First-principles data

Ni8Cd (space group I4/mmm); DFT-PBEsol; transverse wave speed c<sub>T</sub> in a polycrystalline solid 2.966 km s⁻¹; Θ<sub>D</sub> (elastic) 441.0 K
CrZrAs (space group Pnma), using the ZrCrP cell parameters; DFT-r2SCAN; transverse wave speed c<sub>T</sub> in a polycrystalline solid 3.724 km s⁻¹; Θ<sub>D</sub> (elastic) 495.6 K
Mo2FePt9 (space group P4/mmm), on the lattice of Cr2FePt9; DFT-PBEsol (remark: doubtful); transverse wave speed c<sub>T</sub> in a polycrystalline solid 2.524 km s⁻¹; Θ<sub>D</sub> (elastic) 346.3 K
IrCo5Ni (space group Cmcm); MACE-MPA-0 (machine-learned potential); transverse wave speed c<sub>T</sub> in a polycrystalline solid 3.151 km s⁻¹; Θ<sub>D</sub> (elastic) 463.0 K